Computed values

When the (110) surface of chalcopyrite AgGaS2 in I-42d is calculated with RPBE (remark: on (110), C next to Ga, H to S), the DFT-RPBE energy of side-by-side CH₄ dissociation products is 0.50 eV.